{"formula": "(111) facet of Y₂O₃ in the bixbyite structure, hydroxylated to 3.1 bridging OH per nm²", "case": "surface Y atom (bonded to 5 O, and to O of the adsorbate; 1.3 Å below the adsorbate-free surface's top heavy atom; one of 2 alike) beside the adsorbed product of the step O-H* + MoO2Cl2 → O-MoO2Cl* + HCl, coverage 0.52 per nm²", "xc": "PBEsol ΔSCF on r2SCAN+rVV10 geometries", "remark": "its lab check passed, but had no case like this; the product may have lower forms; less sure for a transition metal in a compound", "XPS chemical shift of Y 3d5/2 from the substrate component [eV]": 0.17}
{"formula": "α-cristobalite SiO2(101) with 4.9 single silanols per nm²", "case": "Y atom (bonded to 15 C, and to O of the surface) of intact adsorbed Y(MeCp)3, coverage 0.61 per nm²", "xc": "HSE06 ΔSCF on r2SCAN+rVV10 geometries", "remark": "not checked against measurements; less sure for a transition metal in a compound", "core-level Y 3d5/2 binding-energy shift (relative to Y bonded to 15 C in gaseous Y(MeCp)3) [eV]": -0.30}